Computed values

Q: What does r²SCAN give for EuCO3 [Pmmn]?
A: The average volume per atom is 11.5 A^3/atom.

Q: What does PBE give for TaPt [Pmma]?
A: The magnetic moment per atom is 0.00 μ_B/atom.